First-principles data

[r2SCAN] chalcopyrite BeSnAs2 (space group I-42d), (211) surface: specific surface energy = 0.88 J/m^2
[r2SCAN] LiTiTa2N4 (space group P-3m1), (0001) surface, another cut: specific surface energy = 1.27 J/m^2
[r2SCAN] Nd₅NSe₄ (space group #11), (10-2) surface plane: specific surface energy = 0.62 J/m^2
[r2SCAN] Cu₆GaGe (space group #25), (021) surface plane: specific surface energy = 1.15 J/m^2
[r2SCAN] La₆RuGa₂ (space group #189), (10-10) surface plane: specific surface energy = 0.81 J/m^2
[r2SCAN] Sr₇Sn₂₃Sb₂O₃₂ (space group #1), (001) surface plane (remark: may be polar): specific surface energy = 0.49 J/m^2
[r2SCAN] Y₂CSe (space group #194), (10-10) surface plane: specific surface energy = 1.01 J/m^2
[r2SCAN] ScHf₄N₅ (space group #87), (310) surface plane: specific surface energy = 1.67 J/m^2
[r2SCAN+U] Cr₃MoO₆ (space group #146), (11-20) surface plane: specific surface energy = 2.02 J/m^2
[r2SCAN] W₂Pt₅Cu₂ (space group #139), (001) surface plane: specific surface energy = 1.80 J/m^2
[r2SCAN+rVV10] Nb₃W₂Si₃C (space group #12), (010) surface plane: specific surface energy = 2.57 J/m^2
[r2SCAN] Ti₄AgGa₇Al₄ (space group #47), (001) surface plane: specific surface energy = 1.34 J/m^2
[r2SCAN] Zn₄SnP₂S₃ (space group #119), (100) surface plane: specific surface energy = 0.70 J/m^2
[r2SCAN] Ba₁₆HgPt₇O₂₄ (space group #38), (031) surface plane (remark: may be polar): specific surface energy = 0.74 J/m^2
[r2SCAN] HgCdTa2O7 (space group Imma), (101) surface (remark: may be polar): specific surface energy = 1.80 J/m^2
[r2SCAN+rVV10] HgZnBeTe₃ (space group #31), (110) surface plane: specific surface energy = 0.40 J/m^2
[r2SCAN] Pt₂Zn (space group #51), (101) surface plane: specific surface energy = 1.60 J/m^2
[r2SCAN] Mn₃Co₄Al (space group #139), (112) surface plane: specific surface energy = 2.32 J/m^2
[r2SCAN] MgTaN₂ (space group #141), (100) surface plane: specific surface energy = 1.47 J/m^2
[r2SCAN] Sr3Be2ZnSi3 (space group Cmcm), (001) surface: specific surface energy = 1.12 J/m^2
[r2SCAN] Rh₁₅Pt₈Sn₅ (space group #166), (0001) surface plane: specific surface energy = 1.20 J/m^2
[r2SCAN] Sc₂SnO (space group #152), (11-20) surface plane: specific surface energy = 1.22 J/m^2
[r2SCAN] Sr₂IrSbO₆ (space group #14), (101) surface plane (remark: may be polar): specific surface energy = 1.25 J/m^2
[r2SCAN] A15 Mo3Ge (space group Pm-3n), (100) surface: specific surface energy = 2.48 J/m^2